OH-terminated α-cristobalite SiO$_{2}$(101) with 4.9 single Si-OH groups per nm², band of the O-H stretch of OH bonded to Si (one mode per cell) at the reacting site after the step O-H* + Hf(OMe)4 → O-Hf(OMe)3* + MeOH, cell covering 1.6 square nanometres / rev-vdW-DF2 (remark: the product may have lower forms) / avg. bond length (stretching bonds): 0.974 Å
H-covered Si(001)-2×1, band of the Ge-H stretch of GeH bonded to Ge and two Si (2 modes per cell) at the reacting site before the step BH3(g) + H* → BH2* + H2(g) (at a surface Ge atom next to Ge), 2.4 nm² cell / rev-vdW-DF2 / avg. bond length (stretching bonds): 1.553 Å
β-Si$_{3}$N$_{4}$(0001) with 6.0 NH$_{2}$/nm² and 6.0 NH/nm², band of the antisymmetric N-H stretch of hydrogen-bonded NH2 bonded to Si (one mode per cell) at the reacting site before the step N-MoCl4* + NH3 → N-MoCl3(NH2)* + HCl (earlier: MoCl5 binds at N-H and loses Cl as HCl; one surface proton had also moved), cell covering 1.5 square nanometres / PBEsol / avg. bond length (stretching bonds): 1.028 Å
otherwise H-covered 3C-SiC(001)-2×1, band of the Si-H stretch of SiH bonded to two C and Si (one mode per cell) at the reacting site before the step C2H2(g) → C2H2* (at the two atoms of one dimer (bare Si and bare Si)), cell covering 1.5 square nanometres / rev-vdW-DF2 / avg. bond length (stretching bonds): 1.494 Å
hydroxylated ($\bar{1}$11) face of monoclinic-phase HfO$_{2}$ with singly coordinated OH at 2.3 nm⁻² and bridging OH at 2.3 nm⁻², band of the O-C stretch of CH3 bonded to O (the lower in wavenumber of 2 such; 2 modes per cell) at the reacting site after the step O-H* + Hf(OMe)4 → O-Hf(OMe)3* + MeOH, cell covering 1.3 square nanometres / r²SCAN+rVV10 (remark: the product may have lower forms) / avg. bond length (stretching bonds): 1.432 Å / Cartesian spring constant between the bonded atoms along the internuclear axis: 19.2 eV/Å² / contrib. of named motion to band: 66 %
Ge(110) slab with H atoms on the remaining surface sites, band of the Ge-H stretch of GeH bonded to three Ge (one mode per cell) at the reacting site before the step AsH3(g) → AsH2* + H* (at two bonded surface atoms (bare Ge and bare Ge)), cell covering 1.4 square nanometres / rev-vdW-DF2 / avg. bond length (stretching bonds): 1.566 Å
hydroxylated α-Al$_{2}$O$_{3}$(0001) (15.3 bridging OH/nm²), band of the Al-O stretch of OH bonded to two Al (mixed with the motion of the slab's own bonds; one mode per cell) at the reacting site after the step O-H* + SiMe3Cl → O-SiMe3* + HCl, cell covering 1.4 square nanometres / PBEsol (remark: the product may have lower forms) / avg. bond length (stretching bonds): 1.815 Å
AlN(10-10), with one OH on each top Al and one H on each top N, band of the O-H stretch of weakly hydrogen-bonded OH bonded to Al (6 modes per cell), 0.9 nm² cell / rev-vdW-DF2 / avg. bond length (stretching bonds): 0.976 Å
hydroxylated MgO(111), with 13.1 bridging OH per nm², band of the O-H stretch of OH bonded to three Mg (12 modes per cell), cell covering 0.9 square nanometres / rev-vdW-DF2 / avg. bond length (stretching bonds): 0.964 Å